Calculated properties

According to r2SCAN shifted to the HSE06 gap, tetragonal TlAg2AsO4 (space group I-42m) has a long-wavelength refractive index of 2.10, a high-frequency dielectric constant ε_∞ of 4.41, a real part of the complex refractive index at 589 nm of 2.18, a birefringence Δn at long wavelengths of 0.030, a Δn at 589 nm of 0.039 and a ν_d of 18.